BLYP predicts that Cd substituting for Zn in Sr2ZnNSb (P21/m) (1 in 8) (remark: doubtful: it includes the strain energy of another functional's geometry) has a substitution energy E_sub of 0.74 eV.
GAM predicts that a Ru substitutional on Ta in M'-YTaO4 (P2/c) (1 of 4 replaced) (remark: doubtful: it includes the strain energy of another functional's geometry) has a substitution energy E_sub of 7.08 eV.
PBEsol predicts that a Te substitutional on As (site 1 of 4) in orthorhombic ordered GaAs0.625Sb0.375 (Pmm2) (1 of 10 replaced) (remark: doubtful) has a substitution energy E_sub of 0.51 eV.
AM05 gives an In substitutional on Al (next to 1 C and 3 N) in rhombohedral Al6C3N2 (R-3m) (1 of 18 replaced) (remark: doubtful: it includes the strain energy of another functional's geometry) a substitution energy E_sub of 2.15 eV.
r2SCAN+rVV10 predicts that a Re substitutional on Sc in orthorhombic perovskite YScO3 (1 of 8 replaced) (remark: doubtful: it includes the strain energy of another functional's geometry) has a substitution energy E_sub of 7.71 eV.
r2SCAN predicts that In substituting for Al (next to 12 Ti) in Ti8Al3 (C2/m) (1 in 9) has a substitution energy E_sub of 0.34 eV.
r2SCAN gives Zn substituting for Pd in Ti6PdAu (Pm-3) (1 in 4) a substitution energy E_sub of 0.74 eV.
r2SCAN+D3(BJ)-ATM gives a Ta substitutional on Zn in zincblende ZnS (F-43m) (1 of 27 replaced) (remark: doubtful) a substitution energy E_sub of 3.42 eV.
r2SCAN gives a S substitutional on C in tetragonal Si5C (P-4m2) (1 of 8 replaced) a substitution energy E_sub of -0.30 eV.
LDA gives Sn substituting for Sb (site 3 of 3) in Ga4AlAs2Sb3 (Cm) (1 in 9) (remark: doubtful: it includes the strain energy of another functional's geometry) a substitution energy E_sub of 0.76 eV.
HSE06 gives a Cr substitutional on vanadium (site 1 of 4) in trigonal ordered Zr0.25Ti0.75V2 (P3m1) (1 of 24 replaced) (remark: doubtful: it relaxed to a cell whose proportions differ from the given one's by over 8%) a substitution energy E_sub of 0.55 eV.
r2SCAN predicts that a Pb substitutional on Y in fergusonite YNbO4 (1 of 4 replaced) has a substitution energy E_sub of 8.49 eV.
r2SCAN gives a Pd substitutional on Ni (site 1 of 2) in orthorhombic Ni3V2O8 (Cmce) (1 of 6 replaced) (remark: doubtful: the run may have ended in a false, metastable or unconverged electronic or spin state) a substitution energy E_sub of 2.93 eV.
PBEsol predicts that Ag substituting for In (site 2 of 3) in Pt3In2 (P63/mmc) (1 in 16) has a substitution energy E_sub of 2.01 eV.
HSE06 gives an In substitutional on Sn (5-fold site) in orthorhombic SrRh2Sn2 (Cmme) (1 of 12 replaced) a substitution energy E_sub of 0.47 eV.
HSE06 predicts that C substituting for Sn in SnGe2Si5 (Amm2) (1 in 4) (remark: doubtful: it includes the strain energy of another functional's geometry) has a substitution energy E_sub of 0.95 eV.
HSE06 gives a Cs substitutional on Ba in orthorhombic BaYAgTe3 (Cmcm) (1 of 6 replaced) (remark: doubtful: a missing or small moment may come from starting with too little spin, or none) a substitution energy E_sub of 2.71 eV.
HSE06 predicts that a Ni substitutional on Al in cubic AlN (F-43m) (1 of 27 replaced) has a substitution energy E_sub of 4.42 eV.
AM05 predicts that a Br substitutional on Cl in monoclinic ordered Ba2AsCl0.5I0.5 (P2/m) (1 of 4 replaced) (remark: doubtful: it includes the strain energy of another functional's geometry) has a substitution energy E_sub of 0.17 eV.
PBEsol predicts that a Pd substitutional on Ti in α-TiAu (1 of 16 replaced) has a substitution energy E_sub of 0.89 eV.
LDA gives a S substitutional on C in tetragonal CaMo2Ge2C (P4/mmm) (1 of 4 replaced) a substitution energy E_sub of -1.17 eV.
HSE06 predicts that a Sn substitutional on Ga (5-fold site) in orthorhombic LaIrPtGa2 (Cmme) (1 of 12 replaced) has a substitution energy E_sub of 0.64 eV.
r2SCAN gives a Ge substitutional on Al (next to 2 Al, 4 B and 8 Ru) in tetragonal Ru4Al3B2 (P4/mmm) (1 of 12 replaced) a substitution energy E_sub of 2.54 eV.
PET-OMat-S (machine-learned potential) predicts that a Ni substitutional on Au (site 1 of 2) in monoclinic Au4InSb (P2/c) (1 of 16 replaced) has a substitution energy E_sub of 0.23 eV.
PBEsol predicts that a Sn substitutional on As in tetragonal CuCoAs (P4/nmm) (1 of 8 replaced) has a substitution energy E_sub of 0.60 eV.
HSE06 gives a Bi substitutional on Y (next to 1 C, 2 P and 3 S) in rhombohedral Y8CP3S4 (R-3m) (1 of 16 replaced) a substitution energy E_sub of 4.34 eV.
r2SCAN predicts that a vanadium substitutional on Ta (site 3 of 3) in rhombohedral Ta3WO6 (R3) (1 of 12 replaced) (remark: doubtful) has a substitution energy E_sub of -2.05 eV.
optPBE-vdW predicts that a Co substitutional on Ni in monoclinic Zr2NiGe2 (C2/m) (1 of 6 replaced) (remark: doubtful: it includes the strain energy of another functional's geometry) has a substitution energy E_sub of 0.18 eV.
HSE06+D3(BJ) gives Bi substituting for Sn in NbSnS2Se2 (P-3m1) (1 in 4) a substitution energy E_sub of 1.75 eV.
SevenNet-0 (machine-learned potential) gives a N substitutional on O (next to 4 Sm) in pyrochlore Sm2Ru2O7 (1 of 28 replaced) a substitution energy E_sub of 4.53 eV.
HSE06 predicts that a Rh substitutional on Si in orthorhombic MgCu2SiSe4 (Pmn21) (1 of 4 replaced) (remark: doubtful: it includes the strain energy of another functional's geometry) has a substitution energy E_sub of 2.14 eV.
MACE-MPA-0 (machine-learned potential) predicts that a Cd substitutional on Zn in trigonal Zn2Al7 (P-31m) (1 of 6 replaced) has a substitution energy E_sub of 0.42 eV.